Computed values

- BeAg2SiC2 [P-6m2]: rev-vdW-DF2 density of states within about 0.2 eV of the Fermi level 0.275 states/eV per atom